monoclinic ordered Zr0.75Ti0.25N [No. 12], O dopant on a N site (next to 2 Ti and 4 Zr), 12.5% O; MS1; near-Fermi-level density of states (DOS, window half-width ≈ 0.4 eV): 0.352 states/eV per atom
MnNi6Ga [P4/mmm]; r2SCAN+rVV10; near-Fermi-level density of states (DOS, window half-width ≈ 0.4 eV): 0.624 states/eV per atom; spin polarisation in the vicinity of the Fermi level: -31.62 %; maximum spin magnetic moment on a single atom: 3.605 μB
orthorhombic RhPt2B [No. 59], neutral Rh vacancy, 32-atom cell; GGA-PBEsol; near-Fermi-level density of states (DOS, window half-width ≈ 0.4 eV): 0.685 states/eV per atom
LaAg5 [F-43m], neutral Ag-on-La antisite, 24-atom cell; GGA-PBEsol; near-Fermi-level density of states (DOS, window half-width ≈ 0.4 eV): 0.430 states/eV per atom
tetragonal Sc5P4O [No. 79], La dopant on a Sc site (13-fold site), 1 in 15; GGA-PBEsol; near-Fermi-level density of states (DOS, window half-width ≈ 0.4 eV): 0.221 states/eV per atom
tetragonal VW2B2 [No. 127]; rev-vdW-DF2; near-Fermi-level density of states (DOS, window half-width ≈ 0.4 eV): 0.453 states/eV per atom
tetragonal VRh2Ga [No. 123], Au dopant on a Rh site, 1 in 16; rev-vdW-DF2; near-Fermi-level density of states (DOS, window half-width ≈ 0.4 eV): 0.633 states/eV per atom
orthorhombic WMoRu5Co [No. 38], Pd dopant on a Co site, 1 in 4; r2SCAN+rVV10; near-Fermi-level density of states (DOS, window half-width ≈ 0.4 eV): 0.808 states/eV per atom
hexagonal Y6FeIn2 [No. 189], Al dopant on an In site, 1 in 6; GGA-PBEsol (remark: doubtful: this method may have relaxed the cell to another structure than the given one); near-Fermi-level density of states (DOS, window half-width ≈ 0.4 eV): 1.193 states/eV per atom; total spin magnetic moment of the cell: 0.000 μB; maximum spin magnetic moment on a single atom: 0.000 μB
tetragonal MgPd9Cu2 [No. 123], Zn dopant on a Cu site, 1 in 8; r2SCAN+SOC; near-Fermi-level density of states (DOS, window half-width ≈ 0.4 eV): 0.834 states/eV per atom
tetragonal AuCuIn4 [No. 123]; LDA; near-Fermi-level density of states (DOS, window half-width ≈ 0.4 eV): 0.319 states/eV per atom
tetragonal BaZn2Ga6 [No. 123]; LDA (remark: doubtful); near-Fermi-level density of states (DOS, window half-width ≈ 0.4 eV): 0.347 states/eV per atom
Pd4Au3Al [I4/mmm]; rev-vdW-DF2; near-Fermi-level density of states (DOS, window half-width ≈ 0.4 eV): 0.370 states/eV per atom
orthorhombic Ca2Au3Zn4Sn [No. 21], Ni dopant on an Au site (8-fold site), 1 in 9; r2SCAN+rVV10; near-Fermi-level density of states (DOS, window half-width ≈ 0.4 eV): 0.392 states/eV per atom
Pt4Au [C2/m]; TM; near-Fermi-level density of states (DOS, window half-width ≈ 0.4 eV): 1.235 states/eV per atom
trigonal Sr2Au3Ga6 [No. 157], neutral Sr vacancy, 33-atom cell; GGA-PBEsol; near-Fermi-level density of states (DOS, window half-width ≈ 0.4 eV): 0.413 states/eV per atom
orthorhombic RuAl6 [No. 63], Fe dopant on a Ru site, 1 in 4; optB88-vdW; near-Fermi-level density of states (DOS, window half-width ≈ 0.4 eV): 0.293 states/eV per atom
rhombohedral Ca2Ir3Si [No. 166]; r2SCAN+rVV10; near-Fermi-level density of states (DOS, window half-width ≈ 0.4 eV): 0.584 states/eV per atom
monoclinic Hf3Zr2N4 [No. 12], C dopant on a N site (next to 5 Hf and 1 Zr), 12.5% C; HSE; near-Fermi-level density of states (DOS, window half-width ≈ 0.4 eV): 0.319 states/eV per atom
Hf3Zr3CoIn2 [P-62m]; GGA-PBEsol; near-Fermi-level density of states (DOS, window half-width ≈ 0.4 eV): 1.036 states/eV per atom; energy relative to the composition-weighted average of Zr6CoIn2 and Hf6CoIn2 in their P-62m forms: 25.65 meV/atom
orthorhombic Nb12InSb3 [No. 47]; LDA; near-Fermi-level density of states (DOS, window half-width ≈ 0.4 eV): 1.005 states/eV per atom
cubic Pd3In [No. 221]; HSE; near-Fermi-level density of states (DOS, window half-width ≈ 0.4 eV): 0.532 states/eV per atom
monoclinic ScCr5 [No. 12]; MS-PBEl; near-Fermi-level density of states (DOS, window half-width ≈ 0.4 eV): 0.929 states/eV per atom
orthorhombic In3GeO6 [No. 36]; HSE; near-Fermi-level density of states (DOS, window half-width ≈ 0.4 eV): 0.092 states/eV per atom